Calculated properties

| crystal | space group | case | functional | result |
|---|---|---|---|---|
| SrMg₂Ir₂ | I4/mmm | - | DFT-r2SCAN | cell parameter a 4.392 Å; lattice parameter c 10.96 Å; ρ 8.179 g/cm^3; average distance from each atom to its closest neighbor 2.706 Å; shortest interatomic distance d_min 2.423 Å |
| MoNi₂Si₃ | R3m | substitutional gallium impurity at the silicon site (site 2 of 3), on 1 of 12 sublattice sites | DFT-r2SCAN | cell parameter a 3.767 Å; lattice parameter c 20.11 Å; ⟨dNN⟩ (dopant site, 4-fold coordination) 2.383 Å; atomic volume change ΔΩ/Ω0 0.863 % |